DFT results

amorphous SiO2 surface bearing 4.1 OH groups per nm², reaction O-H* + RuCp2 → O-Ru(C5H5)* + CpH (RuCp2 = bis(cyclopentadienyl)ruthenium) at a full inhibitor layer of trimethoxy(propyl)silane (bound by Si(nPr)(OMe)3 + H* → SiC5H13O2* + CH4O; 2.8 per nm²), less one molecule per cell,, at a gas pressure of 10 Pa, in a 1.45 nm² simulation cell by transition-state theory on HSE06-D3(BJ)//r2SCAN+rVV10 (remark: not checked against measurements; one patch of a glass that a learned potential made; the slab has a lower form; with estimated vibrations) → base-10 logarithm of the per-site net rate in s⁻¹ at 150 °C, assuming no competing reactions -25.6, base-10 logarithm of the per-site net rate in s⁻¹ at 250 °C, assuming no competing reactions -20.8, base-10 logarithm of the per-site net rate in s⁻¹ at 350 °C, assuming no competing reactions -17.6